Calculated properties

Formula; Space group; Case; Theory; Surface formation energy [J/m^2]
AlMg2Pd4Sn; R-3m; (11-20) facet; r2SCAN; 1.1
delafossite copper scandium oxide; R-3m; (01-12) facet; r2SCAN+U; 0.9